First-principles data

Q: What does r2SCAN meta-GGA give for monoclinic CaO6RhSr2 (P21/c)?
A: The per-axis rms displacement of Sr atoms from equilibrium at 0 K is 0.043 Å, the per-axis rms displacement of Ca atoms from equilibrium at 0 K is 0.044 Å, the per-axis rms displacement of Rh atoms from equilibrium at 0 K is 0.030 Å and the per-axis rms displacement of O atoms from equilibrium at 0 K is 0.061 Å.

Q: What does r2SCAN+rVV10 give for Rb3I2Cl (P-3m1)?
A: The per-axis rms displacement of Rb atoms from equilibrium at 0 K is 0.058 Å, the per-axis rms displacement of I atoms from equilibrium at 0 K is 0.053 Å and the per-axis rms displacement of Cl atoms from equilibrium at 0 K is 0.071 Å.

Q: What does r2SCAN meta-GGA give for fluor-topaz (Al2F2O4Si)?
A: The per-axis rms displacement of Al atoms from equilibrium at 0 K is 0.041 Å, the per-axis rms displacement of Si atoms from equilibrium at 0 K is 0.037 Å, the per-axis rms displacement of O atoms from equilibrium at 0 K is 0.049 Å and the per-axis rms displacement of F atoms from equilibrium at 0 K is 0.054 Å.

Task: estimate the r2SCAN+rVV10 result for zinc blende CdTe.
Answer: per-axis rms displacement of Cd atoms from equilibrium at 0 K 0.049 Å and per-axis rms displacement of Te atoms from equilibrium at 0 K 0.043 Å

Task: estimate the r2SCAN meta-GGA result for trigonal AgAlF6Zn (P-31c).
Answer: per-axis rms displacement of Ag atoms from equilibrium at 0 K 0.047 Å, per-axis rms displacement of Zn atoms from equilibrium at 0 K 0.047 Å, per-axis rms displacement of Al atoms from equilibrium at 0 K 0.049 Å and per-axis rms displacement of F atoms from equilibrium at 0 K 0.065 Å

Task: estimate the r2SCAN+rVV10 result for HfZr3S8 (R-3m).
Answer: per-axis rms displacement of Hf atoms from equilibrium at 0 K 0.036 Å, per-axis rms displacement of Zr atoms from equilibrium at 0 K 0.043 Å and per-axis rms displacement of S atoms from equilibrium at 0 K 0.051 Å

Task: estimate the r2SCAN+rVV10 result for orthorhombic SiP (Cmc21).
Answer: per-axis rms displacement of Si atoms from equilibrium at 0 K 0.050 Å and per-axis rms displacement of P atoms from equilibrium at 0 K 0.051 Å

Task: estimate the r2SCAN meta-GGA result for V3Te (Pm-3n).
Answer: per-axis rms displacement of V atoms from equilibrium at 0 K 0.039 Å and per-axis rms displacement of Te atoms from equilibrium at 0 K 0.031 Å